* CoAgIr (Imm2), (100) facet, slab thickness = 6.7 Å: PBE (remark: doubtful) spin polarization P close to the Fermi level -52.33 %
* PbBr2 (Pnma): rev-vdW-DF2 electron band mass 0.41 m_0
* marcasite-type ruthenium diarsenide, Si-on-As substitution, substituted fraction x = 1/16: PET-OMAD-S (machine-learned potential) substitution energy E_sub 0.2 eV
* GeSSe (P3m1), free-standing 2D crystal, 1L: r2SCAN+D3(BJ) energy of cleavage 0.3 J/m2
* Sr2ZnN2 (I4/mmm), Al-on-Zn substitution, substituted fraction x = 1/5: PBEsol net spin magnetisation per cell 0.926 Bohr magnetons, maximum spin magnetic moment on a single atom 0.059 Bohr magnetons
* Al4SbPAs2 (Pm), neutral Li interstitial, 32-atom cell, from the pure elements: LDA (remark: doubtful: it includes the strain energy of another functional's geometry) defect formation energy 0.0 eV
* La2FeO2S2 (C2/m): PET-OMat-S (machine-learned potential) (remark: without LO-TO splitting) maximum zone-center phonon frequency (no LO-TO splitting) 480 cm^-1
* Cu6Zn (R-3m), (11-20) facet, slab thickness = 3.8 Å: WC DOS within ~0.2 eV of EF 0.333 states/eV per atom
* Ag2AlGaTe4 (I-4): PBE E_f -0.3 eV/atom
* hexagonal Na3Sb (P63/mmc), (0001) surface, 4.7 Å film: LDA EA 2.4 eV [experimental value: Na3Sb (hexagonal, P63/mmc): electron affinity = 2.5 eV (n-type photocathode)]
* RuNiAl3 (I4mm), (110) surface, 4.4 Å film: PBE surface energy γ 1.6 J/m2
* IrPtSi2 (Pmn21), (100) surface, 3.5 Å film: PBEsol DOS within ~0.4 eV of EF 0.605 states/eV per atom
* silver subfluoride (Ag2F) (P-3m1), (10-10) facet, slab thickness = 12.7 Å: MACE-MPA-0 (machine-learned potential) surface energy γ 0.6 J/m2
* CdO (F-43m), (110) surface, 9.1 Å film: PBE EA 5.1 eV
* Mg6GaSb (Pmm2), neutral Mg antisite on the Sb site, supercell of 32 atoms: rSCAN DOS within ~0.4 eV of EF 0.418 states/eV per atom
* zincblende SnSi: PBEsol θD from the mean sound velocity 320.3 K